[r2SCAN+rVV10] (101) surface of α-cristobalite SiO₂ with 4.9 Q³ silanols/nm², band of the antisymmetric C-H stretch of CH3 bonded to Mo (one mode per cell) at the reacting site after the step O-MoCl4* + AlMe3 → O-MoMeCl3* + AlMe2Cl (earlier: MoCl5 binds at O-H and loses Cl as HCl), cell area 1.6 nm² (remark: not checked against measurements; the product may have lower forms): IR intensity per cell with the field normal to the surface = 0.0 km/mol